First-principles data

m-ZrO2, Ta-Y pair (Ta_Zr–Y_Zr), charge +1, spin 1/2, about C1 symmetry, nucleus: Zr with 7 O at 2.03 to 2.34 Å, 2.17 Å from the atom with the most spin
functional: DD-PBE0 on HSE06 geometries
remark: the isotropic part is numerically unsure by about 3 MHz; the isotropic part lacks core polarization
a_iso(⁹¹Zr): 9.97 MHz

monoclinic HfO2 [No. 14], Ti-Zr pair (Ti_Hf–Zr_Hf), charge -2, spin 1, about C1 symmetry, nucleus: Zr with 7 O at 1.96 to 2.31 Å, part of the defect, 3.91 Å from the atom with the most spin
functional: DFT-HSE06
remark: hardly checked against measurements for such a metal; the isotropic part is numerically unsure by about 3 MHz; the isotropic part lacks core polarization
a_iso(⁹¹Zr): 1.64 MHz

wurtzite AlN [No. 186], C-Zr pair (C_N–Zr_Al), charge -1, spin 1/2, about Cs symmetry, nucleus: Zr with 4 N at 2.09 to 2.78 Å and 1 C at 2.14 Å, part of the defect and with the most spin
functional: r2SCAN on HSE06 geometries
remark: hardly checked against measurements for such a metal; much of the isotropic part may be the PAW potential's error; the isotropic part is numerically unsure by about 3 MHz; the orbital term is left out, and may be large; the isotropic part lacks core polarization; in a test radical the isotropic part was over 25% off the all-electron value
a_iso(⁹¹Zr): 24.3 MHz

HfZrO4 [No. 7], N-Sc pair (N_O–Sc_Hf), polar orthorhombic phase, Hf and Zr in alternate (001) planes, charge +3, spin 1/2, on the O site with 2 Hf and 1 Zr at a mean 2.11 Å, about C1 symmetry, nucleus: Zr with 7 O at 2.09 to 2.31 Å, 3.06 Å from the atom with the most spin
functional: r2SCAN on HSE06 geometries
remark: the isotropic part is numerically unsure by about 3 MHz; the isotropic part lacks core polarization; in a test radical the isotropic part was over 25% off the all-electron value
a_iso(⁹¹Zr): -19.1 MHz

ZrSiO4 [I41/amd], N on O's site next to N on O's site, charge -1, spin 1/2, about C1 symmetry, nucleus: Zr with 7 O at 2.12 to 2.35 Å and 1 N at 2.19 Å, 4.77 Å from the atom with the most spin
functional: DD-PBE0 on HSE06 geometries
remark: this charge is never the stable one; the isotropic part is numerically unsure by about 3 MHz; the isotropic part lacks core polarization
a_iso(⁹¹Zr): -10.6 MHz